{"compound": "monoclinic Ag₂SiS₃(001)/marcasite-type OsSb₂(101)", "method": "r²SCAN+rVV10", "W_sep [J m-2]": 0.79, "shortest interatomic distance across the interface [Å]": 2.70, "interfacial dipole energy [eV]": 0.05}